Formula  Space group  System  Method  Lowest Γ-point phonon frequency excluding acoustic modes (imaginary reported as negative) [cm^-1]
BaIr3B2  P6/mmm  -  DFT (PBEsol)  91.80
Al2 As1 In2 N3  Pmm2, #25  -  HSE03  70.32
Be1 Hg3 Te4  I-42m, #121  -  DFT (r2SCAN)  21.59
ordered In0.75Al0.25P0.75As0.25  Amm2, #38  +1.2% biaxial strain in the (010) plane  DFT (PBEsol)  50.66